Computed values

With PET-MAD (a learned potential), we obtain for As diffusion (q = -1) via the O–Si⁴⁺–O path around site 40 (∠Si–O–Si = 160° and 117°) in Si(110)/SiO2 interface model A a reaction energy of the hop of 0.540 eV and an activation energy for migration of 0.54 eV.
Calculations on Te hopping along Si³⁺-O-Si³⁺ at a Si(110)/SiO2 interface, model C (across 24: Si-O-Si 141°) at -0.1% strain with PET-MAD (a learned potential) yield a reaction energy of the hop of 0.256 eV and an activation energy for migration of 0.419 eV.
Calculations on O2 on 1/2 ML O/Zr(0001) with r²SCAN (VASP) yield an Ea for O2 dissociation of 0.00 eV, an energy of dissociative adsorption of O2 of -11.4 eV and a Φ before O2 adsorption of 4.07 eV.
Calculations on the Ge jump across Si(II)-O-Si(III) bridge no. 12 (bond angle 134°) in model D of the SiO2/Si(110) interface with hybrid DFT (HSE06) yield a defect formation energy E_form, taking the atom in crystalline silicon as the reference of 3.71 eV, a reaction energy of the hop of 0.236 eV and an activation energy for migration of 0.765 eV.
Calculations on a Σ3(112) GB in Mo with S segregated to the large-volume substitutional site in a 2-fold supercell with PET-MAD (a learned potential) yield an energy of segregation per defect of -0.856 eV and a volume expansion per unit boundary area of 0.541 Å.
With PET-MAD (a learned potential), we obtain for oxygen adsorbed on +2%-strained Pd(111) with a subsurface Mo layer an O adsorption energy at 1/4 ML coverage of -1.54 eV, an adsorption energy of oxygen on increasing the coverage from 1/4 to 1/2 ML of -0.952 eV, an adsorption energy of oxygen on increasing the coverage from 1/2 to 1 ML of 0.176 eV and a surface-normal vibrational wavenumber of O at 1/4 ML of 390 1/cm.
With r²SCAN (VASP, free layers: 2, layers: 4), we obtain for oxygen on a monolayer of Tc on Mo(110) at +6% strain an O adsorption energy at 1/4 ML coverage of -3.84 eV, an adsorption energy of oxygen on increasing the coverage from 1/4 to 1/2 ML of -3.77 eV, an adsorption energy of oxygen on increasing the coverage from 1/2 to 1 ML of -3.02 eV and a surface-normal vibrational wavenumber of O at 1/4 ML of 367 1/cm.
Calculations on Ga for Si in plane 2 (site 1, with 2 Ge and 2 Si as neighbours) at a contact of amorphous Ti0.33(Si,Ge)0.67 on Si0.5Ge0.5, sample 2 with HSE06 + spin-orbit coupling yield an energy change on segregation from the bulk of -0.135 eV and a shift in the Schottky barrier for electrons of 0.323 eV.